Simulation summary

formula, functional, remark, rate per path of descending the step by a hop (25 °C) [s⁻¹], rate per path of descending the step by a hop (100 °C) [s⁻¹], rate per path of descending the step by a hop (250 °C) [s⁻¹], rate per path of descending the step by a hop (400 °C) [s⁻¹]
stepped Al(100) surface with a single In adatom at a close-packed step, transition-state theory on r2SCAN+rVV10, this method missed its lab check on barriers, 440, 37000, 5.7e+06, 9.4e+07
adsorbed Ir monomer at a type-B step (triangular microfacet) on Os(0001), transition-state theory on r2SCAN+rVV10, this method missed its lab check on barriers, 1.4e+08, 8.6e+08, 7e+09, 2.2e+10